HSE06 on r2SCAN geometries gives a Ga atom (bonded to 4 O at 1.84 to 1.90 Å) (the lower in coupling of 2 such) in amorphous GaZnO_x (Ga/Zn = 5/1) (melt-quench model no. 7, without defects) (remark: such values missed their lab check; a learned potential made the glass; the sign means little, as η is near 1) a quadrupole coupling C_Q of ⁷¹Ga of 15.2 MHz.
ωB97X-D3(BJ) predicts that the transition state of the gas-phase ligand exchange GeH2(CH3)2 + Al(CH3)3 → GeH(CH3)3 + AlH(CH3)2 (singlet path) has a Al-H distance (forming bond) of 1.66 Å and a Al-H Mayer bond order (forming bond) of 0.50.
harmonic transition-state theory on r2SCAN+rVV10//rev-vdW-DF2 gives cyclo[CH(SiCl3)CHCHCHCH]* → cyclo[CH(SiCl2)CHCHCHCH]* + Cl* on the Si-terminated (110) surface of Mo5Si3 (remark: the same calculation in rev-vdW-DF2 missed its lab check on barriers) a log10 of the forward rate constant in s⁻¹ (200 °C) of 1.5, a log10 of the forward rate constant in s⁻¹ (300 °C) of 3.5, a log10 of the forward rate constant in s⁻¹ (400 °C) of 4.9, a log10 of the backward rate constant in s⁻¹ (300 °C, per site at unit coverages) of -6.9 and a log10 of the reaction probability per collision from the gas (300 °C) of -0.5.
TASK on r2SCAN+rVV10 geometries gives a ferroelectric Pca2_1 Hf0.5Zr0.5O2(001) film sandwiched between W(110) electrodes under short-circuit conditions (8 cation planes thick, ordered alloy, bcc W strained to fit the film, abrupt single-domain model, polarization counted from cubic fluorite, with 1 O removed for each outermost cation at its top interface, at the bottom electrode) (remark: the same calculation in r2SCAN+rVV10 missed its lab check; includes any change in the interface's bonding) a change in the electron barrier on polarization switching (pointing away from the electrode minus toward it) of -0.79 eV.